At the HSE06 level, P on O's site in monoclinic HfO2 (P21/c) (charge +2, spin 1/2, on the O site with 3 Hf at a mean 2.08 Å, about C1 symmetry, nucleus: O with 3 Hf at 2.07 to 2.17 Å and 1 P at 2.36 Å, 2.36 Å from the atom with the most spin) (remark: this charge is never the stable one) shows a ¹⁷O hyperfine coupling (A_xx + A_yy + A_zz)/3 of -20.5 MHz, an electron–nuclear dipolar coupling constant T for ¹⁷O (A∥ = A_iso + 2T) of -8.85 MHz, a ¹⁷O quadrupolar coupling constant C_Q of 1.72 MHz, an asymmetry of the EFG tensor of 0.58, a site spin magnetisation (Voronoi-cell integration) of 0.055 electrons and a s-orbital spin population in the atom's PAW sphere of 0.003 electrons.
According to PBEsol, H diffusion along the coincidence interface of Rh(111) with Ti-terminated TiN(111) (matched at 16:13 surface cells, rotated by 13.9°, TiN strained by -0.4% and -0.4%) (remark: the same calculation in r2SCAN missed its lab check; an idealized interface) has an E_a along [1̄01], with any defect formation energy included of 0.60 eV, an E_a along [12̄1], with any defect formation energy included of 0.60 eV, an activation energy in the easiest direction minus the bulk value of 0.12 eV and a minimum Q_gb plus segregation energy, relative to lattice diffusion of -0.20 eV.
At the PBEsol level, interstitial O in zinc blende boron nitride (zero net charge) (remark: from a small supercell, whose images affect the defect strongly) shows a nearest-neighbor O–N distance of 1.31 Å, an O–N stretching force constant for the nearest N atom of 51.8 eV/Å², an interatomic separation r(O-B) for the 2 B atoms closest to O of 1.43 Å and a k_stretch(O–B) for the 2 nearest B atoms of 19.0 eV/Å².
According to ωB97M-V//r2SCAN+rVV10, benzene adsorbed on hydroxylated monoclinic ZrO2(-111), with 4.5 bridging OH per nm² (molecularly adsorbed at 0.75 per nm²) (remark: not checked against measurements) has an adsorption energy (negative if bound) of -0.85 eV.
According to r2SCAN + Boltzmann transport, thin melt-quenched SiO₂ liner on bcc Mo(100) (40 atoms/nm² layer, averaged over 2 samples, 159 Å² surface cell) (remark: this method missed its lab check; a learned potential made the layer; the bare face reconstructs in this cell) has a diffusivity of surface scattering, 1 - p (0 if perfectly specular) of 0.828 and a (ρ_film − ρ_0)·t/2 for a thick film with two identical surfaces of 10.59 μΩ cm nm.
At the HSE06 level, a Si•(O₂Si) dangling bond near the Si(110)/SiO₂ boundary (1.4 Å into the amorphous SiO2 from interface 1, total charge 0, reaction: Si-H + HF → Si-F + H2) (remark: one path at one site in one model; not checked against measurements) shows an E_IS − [E(neutral passivated site) + E(HF, gas)] of -0.21 eV, a transition-state energy relative to the isolated neutral passivated site and gas-phase HF of 1.34 eV and a reaction energy referenced to isolated reactants, with the products fully separated of -1.30 eV.
At the RPBE//rev-vdW-DF2 level, CHC(O)CHC(C)O* → CC(O)CHC(C)O* + H* on Rh(211) shows an E_a from the adsorbed reactant of 0.51 eV.
According to TASK on r2SCAN geometries, Si3Ge (P-4m2) with In on 2.08% of the Ge sites (2.5×10²⁰ cm⁻³) (ordered alloy, periodic array of neutral dopants, at the undoped r2SCAN lattice, no spin-orbit coupling) (remark: not checked against measurements) has a depth of E_F below the valence-band edge for rigid undoped-host bands with the same hole count of 0.164 eV and a DOS at the Fermi level in the rigid-band approximation (undoped host, same hole density) of 2.6e+21 per eV per cm³.